{"compound": "monoclinic PdPt₃GeSi₃", "space_group": "Pm", "method": "PBEsol", "volume [Å³/atom]": 15.1}
{"compound": "cubic diamond (carbon)", "system": "-0.5% biaxial strain in the (001) plane", "method": "GFN1-xTB (tight binding)", "electron effective mass [m_e]": 0.37, "expt.": "unstrained C (diamond, Fd-3m): electron mass = 0.386 m_e (single crystal, conductivity, time-resolved cyclotron resonance)"}
{"compound": "monoclinic Sn₃HfO₈", "space_group": "P2/m", "method": "PET-MAD-S 1.6 (machine-learned potential)", "volume [Å³/atom]": 12.2}
{"compound": "wurtzite AlAs", "space_group": "P63mc", "system": "+1.5% shear strain between [0001] and [11-20]", "method": "HSE06@PBE", "remark": "doubtful: the k-points may have missed a band edge, or a crossing of bands", "calculated band gap [eV]": 2.39, "expt.": "unstrained AlAs (F-43m): band gap = 2.16 eV (approximate)"}